DFT results

CCHCHCHC* dissociation to CCHCHCC* + H* at the (211) surface of rhodium; harmonic transition-state theory on rev-vdW-DF2 (remark: this method missed its lab check on barriers); log10(k1/s⁻¹), forward step, T = 200 °C: 3.8; log10(k1/s⁻¹), forward step, T = 300 °C: 5.5; log10(k1/s⁻¹), forward step, T = 400 °C: 6.7; lg(k_rev/s⁻¹) at 300 °C, site-normalised, unit coverages: 7.5